## rutile tin dioxide, Ru_Sn, charge 0, spin 1, about D2h symmetry, nucleus: Sn with 6 O at 2.05 to 2.10 Å, 3.7 Å from the atom with the most spin, mean of 4 alike
DD-PBE0 on HSE06 geometries results
remark: the isotropic part lacks core polarization
a_iso(¹¹⁹Sn): -22.0 MHz
anisotropic ¹¹⁹Sn hyperfine coupling constant b (A∥ = a + 2b): -2.17 MHz